Computed values

We ran DFT-PBEsol on RuCoAl₂ (1 1 0) (space group #123) (6.2-Å-thick slab) and found that its mean distance to the nearest neighbour is 2.474 Å, its distance between the film's outermost nuclei is 4.155 Å and its shortest distance between two atoms is 2.401 Å.

We ran DFT-PBEsol on Sn₄GeS₃Te₂ (0 1 0) (space group #160) (6.2-Å-thick slab) and found that its mean distance to the nearest neighbour is 2.616 Å, its distance between the film's outermost nuclei is 4.302 Å and its shortest distance between two atoms is 2.436 Å.

We ran DFT (r2SCAN) on NaLaSn2O6 (space group I-42m) (remark: doubtful) and found that its mean distance to the nearest neighbour is 2.143 Å, its lattice constant a is 5.612 Å and its lattice constant c is 8.184 Å.

When the (100) surface of WMo (space group Cmmm) (9.4 Å film) is calculated with DFT-PBEsol, the mean distance to the nearest neighbour is 2.642 Å, the distance between the film's outermost nuclei is 7.585 Å and the shortest distance between two atoms is 2.608 Å.

We ran PBE+D3(BJ) on a freestanding sheet of CuTe₂Cl (space group #14) (1L) and found that its mean distance to the nearest neighbour is 2.434 Å, its height between the outermost atoms is 2.904 Å, its lattice constant a is 5.002 Å and its lattice constant b is 8.034 Å.

When Li₂AgSb (1 0 0) (space group #63) (12.1-Å-thick slab) is calculated with DFT-PBE, the mean distance to the nearest neighbour is 2.758 Å, the distance between the film's outermost nuclei is 10.49 Å and the shortest distance between two atoms is 2.722 Å.

When the (100) surface of Co2CSe (space group Pmn21) (5.6 Å film) is calculated with DFT-PBE, the mean distance to the nearest neighbour is 1.887 Å, the distance between the film's outermost nuclei is 5.540 Å and the shortest distance between two atoms is 1.483 Å.

We ran DFT-PBE on In₂GaAl₂As₅ (0 1 0) (space group #8) (8.4-Å-thick slab) and found that its mean distance to the nearest neighbour is 2.507 Å, its distance between the film's outermost nuclei is 7.041 Å and its shortest distance between two atoms is 2.451 Å.

We ran DFT (r2SCAN) on Co₂NiSi₆ (112̄0) (space group #164) (7.5-Å-thick slab) and found that its mean distance to the nearest neighbour is 2.291 Å, its distance between the film's outermost nuclei is 5.772 Å and its shortest distance between two atoms is 2.255 Å.

When a freestanding sheet of AuInSe₂ (space group #160) (2-layer) is calculated with PBE+D3(BJ), the mean distance to the nearest neighbour is 2.581 Å, the height between the outermost atoms is 10.54 Å and the mean spacing of the layers is 6.834 Å.

We ran DFT-PBE on K₃Cl₂Br (0 0 1) (space group #71) (6.9-Å-thick slab) and found that its mean distance to the nearest neighbour is 3.202 Å, its distance between the film's outermost nuclei is 4.511 Å and its shortest distance between two atoms is 3.190 Å.

When CoNi₂Si₆ (1 0 0) (space group #71) (7.6-Å-thick slab) is calculated with DFT-PBE, the mean distance to the nearest neighbour is 2.328 Å, the distance between the film's outermost nuclei is 5.861 Å and the shortest distance between two atoms is 2.278 Å.

We ran DFT-PBEsol on a slab cut parallel to the (110) plane of YNbPd (approximately 9 Å thick, with Ag on the outermost Pd sites) and found that its mean distance to the nearest neighbour is 2.760 Å, its height between the outermost atoms is 7.575 Å and its distance from a replaced site to the nearest atom of the rest of the film is 2.789 Å.

When the (110) surface of GeSiO4 (space group C2221) (15.2 Å film) is calculated with DFT-PBE, the mean distance to the nearest neighbour is 1.664 Å, the distance between the film's outermost nuclei is 14.08 Å and the shortest distance between two atoms is 1.620 Å.

We ran DFT-PBE on M'-yttrium orthotantalate (0 1 0) (5.5-Å-thick slab) and found that its mean distance to the nearest neighbour is 1.947 Å, its distance between the film's outermost nuclei is 4.567 Å and its shortest distance between two atoms is 1.837 Å.

When a freestanding sheet of Ge₄S₂SeTe (space group #6) (2-layer) is calculated with rev-vdW-DF2, the mean distance to the nearest neighbour is 2.522 Å, the height between the outermost atoms is 19.82 Å and the mean spacing of the layers is 11.28 Å.

We ran DFT-PBEsol on TiAl₂ (0 0 1) (space group #63) (5.6-Å-thick slab) and found that its mean distance to the nearest neighbour is 2.710 Å, its distance between the film's outermost nuclei is 3.819 Å and its shortest distance between two atoms is 2.686 Å.

We ran DFT (r2SCAN) on C54 titanium digermanide (0 1 0) (10.7-Å-thick slab) and found that its mean distance to the nearest neighbour is 2.606 Å, its distance between the film's outermost nuclei is 9.854 Å and its shortest distance between two atoms is 2.557 Å.

We ran DFT-PBE on bismuth selenide chloride (0 0 1) (space group #62) (7.8-Å-thick slab) (remark: doubtful: this method may have relaxed the cell to another structure than the given one) and found that its mean distance to the nearest neighbour is 2.806 Å, its distance between the film's outermost nuclei is 7.276 Å and its shortest distance between two atoms is 2.698 Å.

When lanthanum hexaboride (1 1 0) (space group #221) (8.8-Å-thick slab) is calculated with DFT (r2SCAN), the mean distance to the nearest neighbour is 1.870 Å, the distance between the film's outermost nuclei is 7.586 Å and the shortest distance between two atoms is 1.659 Å.

We ran DFT-PBEsol on rhombohedral lanthanum aluminium oxide (112̄0) (space group #167) (5.4-Å-thick slab) and found that its mean distance to the nearest neighbour is 1.940 Å, its distance between the film's outermost nuclei is 4.607 Å and its shortest distance between two atoms is 1.809 Å.

We ran DFT-PBE on the (010) surface of PdNiGeSi (space group Pmn21) (5.7 Å film) and found that its mean distance to the nearest neighbour is 2.376 Å, its distance between the film's outermost nuclei is 4.756 Å and its shortest distance between two atoms is 2.302 Å.

When the (112̄0) facet of gray antimony (Sb) (17.5-Å-thick slab) is calculated with DFT-PBE, the mean distance to the nearest neighbour is 2.875 Å, the distance between the film's outermost nuclei is 14.93 Å and the shortest distance between two atoms is 2.832 Å.

We ran DFT-PBE on a slab cut parallel to the (110) plane of TlAs (approximately 9 Å thick, with Bi on the outermost As sites) and found that its mean distance to the nearest neighbour is 2.764 Å, its height between the outermost atoms is 8.060 Å and its distance from a replaced site to the nearest atom of the rest of the film is 2.948 Å.

When a (110) film of PtFe (about 8 Å thick, with Co for the outermost Fe) is calculated with DFT-PBEsol, the mean distance to the nearest neighbour is 2.535 Å, the height between the outermost atoms is 5.572 Å and the distance from a replaced site to the nearest atom of the rest of the film is 2.515 Å.

We ran DFT (r2SCAN) on indium metal (0 0 1) (space group #220) (9.0-Å-thick slab) and found that its mean distance to the nearest neighbour is 3.014 Å, its distance between the film's outermost nuclei is 7.731 Å and its shortest distance between two atoms is 2.984 Å.

We ran PBE+D3(BJ) on a freestanding sheet of InGaSeTe (space group #8) (2-layer) and found that its mean distance to the nearest neighbour is 2.619 Å, its height between the outermost atoms is 13.85 Å and its mean spacing of the layers is 8.367 Å.

When the (110) surface of LaSO (space group Cmce) (8.0 Å film) is calculated with DFT (r2SCAN), the mean distance to the nearest neighbour is 2.200 Å, the distance between the film's outermost nuclei is 7.213 Å and the shortest distance between two atoms is 2.095 Å.

We ran DFT (r2SCAN) on the (001) surface of scheelite SrWO4 (space group I41/a) (5.9 Å film) and found that its mean distance to the nearest neighbour is 1.911 Å, its distance between the film's outermost nuclei is 4.761 Å and its shortest distance between two atoms is 1.771 Å.

We ran DFT-PBEsol on dicalcium stannate (0 1 0) (space group #55) (9.7-Å-thick slab) and found that its mean distance to the nearest neighbour is 2.122 Å, its distance between the film's outermost nuclei is 8.418 Å and its shortest distance between two atoms is 2.018 Å.

We ran DFT-PBE on the (11-20) surface of MgZnSSe (space group P3m1) (10.1 Å film) and found that its mean distance to the nearest neighbour is 2.398 Å, its distance between the film's outermost nuclei is 8.728 Å and its shortest distance between two atoms is 2.287 Å.

When orthorhombic palladium monogermanide (0 0 1) (9.3-Å-thick slab) is calculated with DFT-PBEsol, the mean distance to the nearest neighbour is 2.487 Å, the distance between the film's outermost nuclei is 8.291 Å and the shortest distance between two atoms is 2.465 Å.